Calculated properties

## α-AlF3 (R-3c), Pt on Al's site
DD-RSH-CAM results
remark: this charge state isn't settled
nearest-neighbour Pt–F distance, charge state 0: 1.93 Å
Pt off-site displacement, q = 0: 0.00 Å
nearest-neighbour Pt–F distance, charge state -1: 2.11 Å
Pt off-site displacement, q = -1: 0.00 Å
nearest-neighbour Pt–F distance, charge state -3: 1.95 Å
Pt off-site displacement, q = -3: 1.33 Å